Computed values

The (100) surface plane of B-type yttrium oxide (slab thickness = 11.3 Å) was studied in DFT (PBEsol), where its electron affinity equals 1.63 eV. Measurements on Y2O3 (Ia-3) find an electron affinity of 1.84 eV.

Within DFT (PBE), the (11-20) surface of MgZnO2 (P3m1) (8.2 Å film) is found to have an electron affinity of 3.18 eV.

The (110) surface plane of Ca3BN3 (P4/mmm) (slab thickness = 10.1 Å) was studied in HSE06@PBE, where its electron affinity equals 1.79 eV.

A sheet of GaSe (P-6m2) (4 layers) was studied in HSE06@PBE, where its electron affinity equals 3.74 eV. In the lab, GaSe (phase not stated) shows an electron affinity of 3.35 eV.

Within r2SCAN meta-GGA, the (110) surface plane of gamma-copper(I) bromide (slab thickness = 8.1 Å) is found to have an electron affinity of 3.52 eV.

Within LAK, the (110) surface of BN (F-43m) (8.9 Å film) is found to have an electron affinity of 3.74 eV. Experiment gives BN (cubic, F-43m) an electron affinity of -0.3 eV.

Within PBE+D3(BJ), a sheet of ZrNCl (R-3m) (3 layers) is found to have an electron affinity of 4.75 eV.

Within PW91, the (110) surface plane of chalcopyrite cadmium germanium arsenide (I-42d) (slab thickness = 12.6 Å) is found to have an electron affinity of 4.29 eV.